Simulation summary

Formula & Space group & Case & Functional & Result \\
\hline
CsLiBa$_2$La$_4$NF$_{15}$ & Cmmm, no. 65 & (001) surface & r2SCAN+rVV10 & ionization energy (IE) calculated with a semilocal XC functional 2.21 eV; semilocal EA -1.45 eV \\
Na$_2$MnTeO$_6$ & P$\bar{3}$1c, no. 163 & - & DFT-HSE06 & calculated band gap 4.39 eV \\